| crystal | space group | case | theory | remark | result |
|---|---|---|---|---|---|
| α-cristobalite SiO$_{2}$(101) with a single-silanol density of 4.9 nm⁻² | - | band of the Si-O stretch of OH bonded to Si (2 modes per cell) at the reacting site before the step Hf-O-H* + InMe3 → Hf-O-InMe2* + CH4 (earlier: HfCl4 binds at O-H and loses Cl as HCl, then H2O replaces the grafted group's Cl with OH, releasing HCl (three times)), slab model with a cell area of 1.6 nm² | rev-vdW-DF2 | such values missed their lab check in r2SCAN+rVV10 | ω$_{harm}$ (intensity-weighted mean) 919 cm-1 |
| H-terminated Si(100)-(2×1) (one H per dimer atom) | - | band of the C-C stretch of CH bonded to two C and Ru (mixed with the bend of CH bonded to two C and Ru; the higher in wavenumber of 2 such; 2 modes per cell) at the reacting site after the step Si-H* + RuCp2 → Si-Ru(C5H5)* + CpH, slab model with a cell area of 1.2 nm² | rev-vdW-DF2 | the product may have lower forms | ω$_{harm}$ (intensity-weighted mean) 1337 cm-1 |
| Rh(111) with no preadsorbed species | - | band of the rock of CH3 bonded to two Rh (the higher in wavenumber of 2 such; one mode per cell) at the reacting site after the step AlMe3 → AlMe2* + Me*, slab model with a cell area of 1.0 nm² | GGA-PBEsol | such values missed their lab check in r2SCAN+rVV10; the product may have lower forms | harmonic frequency 790 cm-1 |
| OH-terminated 4H-SiC(0001) (one OH per surface Si atom) | - | band of the O-H stretch of hydrogen-bonded OH bonded to Si (the highest in wavenumber of 3 such; 3 modes per cell) at the reacting site after the step O-H* + HfCl4 → O-HfCl3* + HCl, slab model with a cell area of 1.0 nm² | rev-vdW-DF2 | an idealized termination; the product may have lower forms | ω$_{harm}$ (intensity-weighted mean) 3529 cm-1 |
| amorphous Si$_{3}$N$_{4}$ with 4.3 NH$_{2}$/nm² and 4.3 NH/nm² | - | band of the umbrella of CH3 bonded to N (6 modes per cell) at the reacting site after the step N-H* + Hf(NMe2)4 → N-Hf(NMe2)3* + HNMe2, slab model with a cell area of 1.2 nm² | r2SCAN+rVV10 | such values missed their lab check in r2SCAN+rVV10; one small patch, and a learned potential made the glass; the product may have lower forms | ω$_{harm}$ (intensity-weighted mean) 1440 cm-1; vibrational wavenumber in the harmonic approximation with hydrogen exchanged for deuterium 1102 cm-1 |
| gallium phosphide (GaP) | - | $\mathrm{Si_{Ga}}$–$\mathrm{Si_{Ga}}$ center, charge +1, C2v symmetry, local vibrational mode: the 6th highest of 6, mostly of atoms other than the defect's Si and Si, in a phonon gap | r²SCAN | its lab check passed, but had no case like this; a nearby empty level may soften the modes too much | harmonic vibrational frequency 306 cm-1; ω$_{harm}$ (both defect Si atoms as ³⁰Si instead of ²⁸Si) 305 cm-1 |
| clean amorphous InGaZnO$_{4}$ surface | - | band of the antisymmetric C-H stretch of CH3 bonded to two Zn (the lower in wavenumber of 2 such; one mode per cell) at the reacting site after the step AlMe2* → AlMe* + Me* (earlier: AlMe3 monomer dissociates at its bond to Me), slab model with a cell area of 1.2 nm² | GGA-PBEsol | such values missed their lab check in r2SCAN+rVV10; one small patch, and a learned potential made the glass; the product may have lower forms | harmonic frequency 2973 cm-1 |
| Ir(111) with 0.25 ML of O in fcc hollows, (2×2) | - | band of the umbrella of CH3 bonded to Pt (the higher in wavenumber of 2 such; one mode per cell) at the reacting site after the step Pt(MeCp)Me3 → C9H15Pt* + H* (Pt(MeCp)Me3 dissociates at a C-H bond of the ring's methyl), slab model with a cell area of 1.0 nm² | r2SCAN+rVV10 | such values missed their lab check in r2SCAN+rVV10; the product may have lower forms | harmonic frequency 1278 cm-1; vibrational wavenumber in the harmonic approximation with hydrogen exchanged for deuterium 978 cm-1 |
| zinc selenide (ZnSe) | - | $\mathrm{V_{Zn}}$–$\mathrm{N_{Se}}$ center, charge -2, C3v symmetry, local vibrational mode: the 2nd highest of 2 | PBEsol at r2SCAN's lattice | - | harmonic vibrational frequency (64-site supercell, single k-point) 299 cm-1 |
| adsorbate-free (-111) face of monoclinic-phase HfO$_{2}$ | - | band of the antisymmetric C-H stretch of CH3 bonded to Si (5 modes per cell) at the reacting site after the step SiMe3Cl → SiMe3* + Cl*, slab model with a cell area of 1.3 nm² | GGA-PBEsol | such values missed their lab check in r2SCAN+rVV10; the product may have lower forms | ω$_{harm}$ (intensity-weighted mean) 3030 cm-1 |
| zinc-blende CdTe | F-43m | P on Te's site, charge -1, Td symmetry, local vibrational mode: the only one, 3-fold degenerate | PBEsol at r2SCAN's lattice | - | harmonic vibrational frequency (64-site supercell, single k-point) 293 cm-1 |
| zinc-blende ZnS(110) with 1 ML of H$_{2}$S (one per surface Zn), one-third dissociated into SH and H | - | gain peak (mostly the S-H stretch of weakly hydrogen-bonded SH bonded to Si and Zn) in the infrared difference spectrum (after less before, reacting groups only, field normal to the surface, 20 cm-1 line width) of the step S-H* + SiMe3(NMe2) → S-SiMe3* + HNMe2, slab model with a cell area of 1.2 nm² | r2SCAN+rVV10 | the product may have lower forms | harmonic frequency 2604 cm-1 |
| 2H-WSe2 | P63/mmc | O on Se's site next to O on Se's site, 2H polytype, at the measured lattice, charge 0, D3h symmetry, local vibrational mode: the 2nd highest of 4, shared by the defect's O and O | RPBE | - | harmonic vibrational frequency 480 cm-1 |
| Mo(110) with no preadsorbed species | - | band of the C-C stretch of CH bonded to two C and Mo (mixed with the bend of CH bonded to two C and two Mo; the 3rd highest in wavenumber of 3 such; one mode per cell) at the reacting site after the step C5H5* → C5H4* + H* (earlier: Cp is adsorbed alone), slab model with a cell area of 1.1 nm² | GGA-PBEsol | such values missed their lab check in r2SCAN+rVV10; the product may have lower forms | harmonic frequency 1072 cm-1 |
| Ru(0001) with no preadsorbed species | - | band of the C-C stretch of CH bonded to two C and Ru (mixed with the C-C stretch of CH bonded to two C; the lower in wavenumber of 2 such; one mode per cell) at the reacting site before the step C5H5* + H* → CpH (earlier: CpH dissociates at a bond to H), slab model with a cell area of 1.0 nm² | GGA-PBEsol | such values missed their lab check in r2SCAN+rVV10 | harmonic frequency 992 cm-1 |
| corundum (aluminum oxide) | - | $\mathrm{V_{O}}$–$\mathrm{C_{O}}$ center, charge -1, C1 symmetry, local vibrational mode: the 2nd highest of 2 | PBEsol at r2SCAN's lattice | its lab check passed, but had no case like this; may lie within the host's longitudinal optical band | harmonic vibrational frequency 894 cm-1 |